With BEEF-vdW on rescaled rev-vdW-DF2 geometries, we obtain for subsurface interstitial O under the N-terminated ε-TaN(10-11) surface (O coverage of 1.2 atoms/nm², most favorable site at most 2.15 Å beneath the surface) (remark: the same calculation in rev-vdW-DF2 missed its lab check on pure metals; metastable, as a structure with a displaced host atom lies lower) an energy of absorption of oxygen with respect to gaseous H2O minus H2 (negative when exothermic) of 0.39 eV and an energy referenced to oxygen adsorbed on the surface of 2.64 eV. Calculations on O in a subsurface interstitial site of stepped Ir(211) (1.4 O nm⁻², minimum-energy site for 2.15 Å ≤ depth ≤ 4.3 Å) with r²SCAN+rVV10 on rescaled rev-vdW-DF2 geometries (remark: the same calculation in rev-vdW-DF2 missed its lab check on pure metals) yield an energy of absorption of oxygen with respect to gaseous H2O minus H2 (negative when exothermic) of 4.43 eV and an energy referenced to oxygen adsorbed on the surface of 4.66 eV. With RPBE on rescaled rev-vdW-DF2 geometries, we obtain for subsurface interstitial B under the Mo(111) surface (1.9 B atoms/nm², most stable site 2.15 to 4.3 Å deep) (remark: the same calculation in rev-vdW-DF2 missed its lab check on pure metals) a B absorption energy E_abs referenced to gas-phase BH3 − 3/2 H2 (negative values are exothermic) of 0.48 eV and an energy referenced to boron adsorbed on the surface of 1.35 eV. Calculations on F at a subsurface interstitial site of the Si/Ti-terminated TiSi(210) surface (axes b < c < a, 1.0 F atoms/nm², most stable site up to 2.15 Å deep) with RPBE on rescaled rev-vdW-DF2 geometries (remark: the same calculation in rev-vdW-DF2 missed its lab check on pure metals; a host atom moved far off its site) yield an energy of absorption per F atom from HF gas, releasing ½ H2 gas (negative for exothermic uptake) of 1.78 eV and an energy referenced to fluorine adsorbed on the surface of 3.08 eV.